Simulation summary

compound  space group  system  theory  remark  result
BaCdSnO₄  Pmc2₁, no. 26  -  DFT-PBEsol  -  static dielectric constant 13.4
CaRh2AlSi  I4mm  at 5 GPa  PET-MAD-S 1.6 (machine-learned potential)  -  volume 16.7 Å³ per atom
Tl₂Ga₂S₃Te  P3m1, no. 156  at 2 GPa  evGW0@r2SCAN  -  calculated smallest direct gap 0.707 eV
Ta₂ZrTiN₄  Cmmm, no. 65  on the lattice of Hf2ZrTiN4  DFT-r2SCAN  doubtful: the k-mesh, or the interpolation on it, may be too coarse  density of states within about 0.2 eV of the Fermi level 0.401 states/eV per atom
V₂Os  P3̄m1, no. 164  -  DFT-HSE06  -  bulk modulus 298 GPa
ZrSn₂S₅Se  Cm, no. 8  -  rVV10  without LO-TO splitting  highest zone-center phonon 314 cm⁻¹
HfAuGa  P6̄m2, no. 187  -  DFT-r2SCAN  doubtful: the cell's symmetry or starting geometry may have kept it from a lower structure  density of states within about 0.4 eV of the Fermi level 0.437 states/eV per atom
Ni3PdAg  C2/c  -  DFT-PBEsol  doubtful: it relaxed to a cell whose proportions differ from the given one's by over 8%  bulk modulus 187 GPa
InGa3SbAs3  Pm  -  DFT-r2SCAN  -  formation energy -0.36 eV per atom
NiZnSi  P42/mmc  -  DFT-PBEsol  without LO-TO splitting  highest zone-center phonon 349 cm⁻¹
Cs₂KWF₆  Fm3̄m, no. 225  -  DFT-PBEsol  -  density of states within about 0.2 eV of the Fermi level 1.609 states/eV per atom
Ti2Ge  I4/mmm  -  DFT-PBEsol  -  volume 15.5 Å³ per atom
Sc₂AlN₃  P3̄m1, no. 164  -0.5% biaxial strain in the (0001) plane  HSEsol  -  volume 10.0 Å³ per atom
3R-niobium(IV) sulfide  R3m, no. 160  +3% shear strain between [11-20] and [0001]  r2SCAN+D3(BJ)-ATM  -  density of states within about 0.2 eV of the Fermi level 0.924 states/eV per atom; mean Fermi velocity 2.170 10⁵ m/s; energy relative to the unstrained cell 0.509 meV/atom; shear stress 0.278 GPa
In₂AlP₂As  P3m1, no. 156  -1.5% biaxial strain in the (0001) plane  M06  -  calculated band gap 2.19 eV
In₄Al₂PAs₅  P3m1, no. 156  -  PET-OMAD-S (machine-learned potential)  without LO-TO splitting  highest zone-center phonon 361 cm⁻¹